DFT results

According to ωB97M-V//ωB97X-D3(BJ), gaseous Fe(CO)2 (name: dicarbonyliron) has a weight of Fe-centered 3d orbitals in the vertical-ionization hole orbital of 59 %, a weight of Fe-centered 4s orbitals in the vertical-ionization hole orbital of 40 % and a r_rms (ionized orbital, vertical ionization) of 1.4 angstrom.